Computed values

hexagonal In5C3N in P6_3mc, (10-10) biaxial strain, ε∥ = +1.5%, ε⊥ = 0 | r²SCAN | E(ε) − E(0): 5.144 meV atom⁻¹ | half-trace of the in-plane stress tensor (compression negative): 3.399 GPa
antiperovskite Ca3SnO, (110) biaxial strain, ε∥ = +1.5%, ε⊥ = 0 | SevenNet-l3i5 (machine-learned potential) | E(ε) − E(0): 4.229 meV atom⁻¹ | half-trace of the in-plane stress tensor (compression negative): 1.917 GPa
rhombohedral Rb2K2ZnP2 in R-3m, uniaxial strain ∥ [1-100]: +3.6%, transverse dimensions constant | PBEsol | E(ε) − E(0): 3.730 meV atom⁻¹ | uniaxial stress (tension positive): 0.946 GPa
tetragonal Mn3Pt in P-4m2, under biaxial strain of +3% in the (100) plane | MACE-MPA-0 (machine-learned potential) (remark: doubtful) | E(ε) − E(0): 10.98 meV atom⁻¹ | half-trace of the in-plane stress tensor (compression negative): 3.727 GPa
rhombohedral W6Cu7 in R-3m, uniaxial strain ∥ [1-100]: +3%, transverse dimensions constant | EAM (force field) | E(ε) − E(0): 13.63 meV atom⁻¹ | uniaxial stress (tension positive): 10.32 GPa
hexagonal WSe2 in P-6m2, under biaxial strain of -3% in the (0001) plane | r²SCAN+rVV10 | E(ε) − E(0): 30.07 meV atom⁻¹ | half-trace of the in-plane stress tensor (compression negative): -7.880 GPa
monoclinic Sb8Se5STe6 in Cm, uniaxial strain ∥ [100]: +3%, transverse dimensions constant | MACE-MPA-0+D3(BJ) (machine-learned potential) | E(ε) − E(0): 3.011 meV atom⁻¹ | uniaxial stress (tension positive): 1.049 GPa
tetragonal Ga3Al2As5 in I-4m2, uniaxial strain ∥ [100]: +3%, transverse dimensions constant | GFN1-xTB (tight binding) | E(ε) − E(0): 6.129 meV atom⁻¹ | uniaxial stress (tension positive): 2.740 GPa
monoclinic Sr2SnH8 in C2/m, under biaxial strain of +2% in the (001) plane | PBEsol | E(ε) − E(0): 1.539 meV atom⁻¹ | half-trace of the in-plane stress tensor (compression negative): 1.110 GPa
LiNbO3-type ZnTiO3 in R3c, uniaxial strain ∥ [0001]: +3.6%, transverse dimensions constant | r²SCAN | E(ε) − E(0): 10.09 meV atom⁻¹ | uniaxial stress (tension positive): 8.860 GPa
tetragonal SrMg2Hg2 in I4/mmm, under biaxial strain of +0.8% in the (100) plane | HISS (remark: doubtful: the k-mesh, or the interpolation on it, may be too coarse) | E(ε) − E(0): 0.827 meV atom⁻¹ | half-trace of the in-plane stress tensor (compression negative): 0.616 GPa
tetragonal FeCo8 in I4/mmm, under uniaxial strain of -0.8% in the [100] direction | PET-OMat-S (machine-learned potential) | E(ε) − E(0): 0.524 meV atom⁻¹ | uniaxial stress (tension positive): -1.941 GPa
monoclinic TaAs2 in C2/m, +2.25% [010]/[001] shear strain | WC | E(ε) − E(0): 2.991 meV atom⁻¹ | shear stress σs: 2.394 GPa
Si2C3 in Imma, +0.8% biaxial strain in the (010) plane | r²SCAN+D3(BJ) | E(ε) − E(0): 2.719 meV atom⁻¹ | half-trace of the in-plane stress tensor (compression negative): 4.981 GPa
monoclinic V2Cr2C3 in C2/m, under biaxial strain of +0.5% in the (001) plane | MACE-MPA-0 (machine-learned potential) | E(ε) − E(0): 0.808 meV atom⁻¹ | half-trace of the in-plane stress tensor (compression negative): 2.715 GPa
φ-AgIn2 in I4/mcm, under uniaxial strain of +0.75% in the [001] direction | HISS (remark: doubtful: the k-mesh, or the interpolation on it, may be too coarse) | E(ε) − E(0): 0.292 meV atom⁻¹ | uniaxial stress (tension positive): 0.388 GPa
monoclinic Sc4GeSe3 in P2/c, (001) biaxial strain, ε∥ = -3%, ε⊥ = 0 | PET-MAD-S 1.6 (machine-learned potential) | E(ε) − E(0): 22.17 meV atom⁻¹ | half-trace of the in-plane stress tensor (compression negative): -6.038 GPa
trigonal AgLi2IrH6 in P-3m1, (0001) biaxial strain, ε∥ = +1%, ε⊥ = 0 | PBEsol | E(ε) − E(0): 0.387 meV atom⁻¹ | half-trace of the in-plane stress tensor (compression negative): 0.737 GPa
Cu2HgSiO4 in Pmn21, -2.25% uniaxial strain along [010], other dimensions held | PBEsol | E(ε) − E(0): 2.928 meV atom⁻¹ | uniaxial stress (tension positive): -2.788 GPa
tetragonal MoPt3Cu2 in P4/mmm, under biaxial strain of +1% in the (001) plane | PET-OMAD-S (machine-learned potential) | E(ε) − E(0): 1.876 meV atom⁻¹ | half-trace of the in-plane stress tensor (compression negative): 2.138 GPa
orthorhombic Ca2SnO4 in Pbam, under biaxial strain of +2% in the (100) plane | rigid-ion Morse (force field) | E(ε) − E(0): 7.888 meV atom⁻¹ | half-trace of the in-plane stress tensor (compression negative): 4.667 GPa
rhombohedral SrB2S4 in R-3, under biaxial strain of +3% in the (0001) plane | MACE-MPA-0 (machine-learned potential) | E(ε) − E(0): 11.20 meV atom⁻¹ | half-trace of the in-plane stress tensor (compression negative): 2.445 GPa
orthorhombic AgInTeS in I2_12_12_1, under uniaxial strain of -2% in the [100] direction | r²SCAN | E(ε) − E(0): 0.782 meV atom⁻¹ | uniaxial stress (tension positive): -0.411 GPa
CaV2O6 in C2/m, -1% uniaxial strain along [010] | r²SCAN | E(ε) − E(0): 0.714 meV atom⁻¹ | uniaxial stress (tension positive): -1.561 GPa
orthorhombic Ta3Nb in Cmcm, +2.25% [001]/[100] shear strain | PET-MAD-S 1.6 (machine-learned potential) | E(ε) − E(0): 1.026 meV atom⁻¹ | shear stress σs: 0.829 GPa
Sc2VAsO8 in I-4, -1% uniaxial strain along [001] | r²SCAN | E(ε) − E(0): 0.749 meV atom⁻¹ | uniaxial stress (tension positive): -2.028 GPa
monoclinic Ga2Se3, +3.6% [100]/[010] shear strain | PET-OMat-S (machine-learned potential) | E(ε) − E(0): 2.213 meV atom⁻¹ | shear stress σs: 0.774 GPa
cubic TaNi7 in Fm-3m, under uniaxial strain of -3% in the [110] direction | SevenNet-0 (machine-learned potential) | E(ε) − E(0): 6.623 meV atom⁻¹ | uniaxial stress (tension positive): -6.618 GPa
tetragonal Mn4CoAl5 in P4/mmm, under biaxial strain of -0.5% in the (001) plane | PET-OMat-S (machine-learned potential) | E(ε) − E(0): 0.546 meV atom⁻¹ | half-trace of the in-plane stress tensor (compression negative): -1.381 GPa
tetragonal Zr4Pd4In2BiSb in I-4, under biaxial strain of +0.5% in the (001) plane | PET-OMAD-S (machine-learned potential) | E(ε) − E(0): 0.586 meV atom⁻¹ | half-trace of the in-plane stress tensor (compression negative): 0.884 GPa
delafossite PtCoO2, +3.38% [1-100]/[0001] shear strain | MACE-MPA-0 (machine-learned potential) | E(ε) − E(0): 2.045 meV atom⁻¹ | shear stress σs: 1.815 GPa
trigonal Bi2CN2O2 in P-3m1, under biaxial strain of -1.2% in the (10-10) plane | r²SCAN | E(ε) − E(0): 2.354 meV atom⁻¹ | half-trace of the in-plane stress tensor (compression negative): -1.856 GPa